LDA predicts that Ag3Tl3Te4Se2 [C2/m] has an electronic density of states near the Fermi level (within about 0.4 eV) of 0.601 states/eV per atom. SCAN+rVV10 predicts that α-magnesium has an electronic density of states near the Fermi level (within about 0.4 eV) of 0.350 states/eV per atom. HSE06 gives NiAl<sub>5</sub> [I4/mcm] an electronic density of states near the Fermi level (within about 0.4 eV) of 0.226 states/eV per atom. optB88-vdW predicts that TaSn3S5Te3 [Pm] has an electronic density of states near the Fermi level (within about 0.4 eV) of 0.307 states/eV per atom. rVV10 gives CoPtAl<sub>2</sub> [P2<sub>1</sub>] an electronic density of states near the Fermi level (within about 0.4 eV) of 0.575 states/eV per atom, a spin polarisation of the electronic states near the Fermi level of -29.18 % and a highest spin magnetic moment among all atomic sites of 0.726 μB. r2SCAN predicts that FeCoNi<sub>4</sub> [Pmm2] has an electronic density of states near the Fermi level (within about 0.4 eV) of 0.818 states/eV per atom, a spin polarisation of the electronic states near the Fermi level of -65.61 % and a highest spin magnetic moment among all atomic sites of 3.021 μB. MS-PBEl gives Be<sub>5</sub>NbO<sub>6</sub> [C2/m] (remark: doubtful: a missing or small moment may come from starting with too little spin, or none) an electronic density of states near the Fermi level (within about 0.4 eV) of 0.300 states/eV per atom. PBEsol gives Sc<sub>3</sub>Bi<sub>2</sub>Se [C2/m] an electronic density of states near the Fermi level (within about 0.4 eV) of 0.445 states/eV per atom. PBEsol gives BaCoIrCu [Cm] an electronic density of states near the Fermi level (within about 0.4 eV) of 0.700 states/eV per atom, a spin polarisation of the electronic states near the Fermi level of -25.70 %, a max. Γ phonon freq. (computed cell) of 283.9 cm⁻¹, a highest spin magnetic moment among all atomic sites of 1.150 μB and an E<sub>mix</sub> (ref. BaIr<sub>2</sub>Cu and BaCo<sub>2</sub>Cu, both R3m) of -39.71 meV per atom. LDA (VWN) predicts that IrPt5 [P2/m] has an electronic density of states near the Fermi level (within about 0.4 eV) of 1.458 states/eV per atom. LDA predicts that Nb3Mo2WRu3Ni3 [P-1] has an electronic density of states near the Fermi level (within about 0.4 eV) of 0.799 states/eV per atom. PBEsol predicts that PtTe [Cmcm] has an electronic density of states near the Fermi level (within about 0.4 eV) of 0.538 states/eV per atom and a max. Γ phonon freq. (computed cell) of 161.6 cm⁻¹. AM05 predicts that RuTi [R-3m] has an electronic density of states near the Fermi level (within about 0.4 eV) of 0.282 states/eV per atom. SCAN+rVV10 gives Sn<sub>4</sub>S<sub>6</sub>TeSe [Pm] an electronic density of states near the Fermi level (within about 0.4 eV) of 0.096 states/eV per atom. PBEsol gives Pd<sub>3</sub>Ag [R-3m] an electronic density of states near the Fermi level (within about 0.4 eV) of 0.978 states/eV per atom. r2SCAN predicts that TaW<sub>4</sub> [P-1] has an electronic density of states near the Fermi level (within about 0.4 eV) of 0.369 states/eV per atom and a max. Γ phonon freq. (computed cell) of 227.8 cm⁻¹.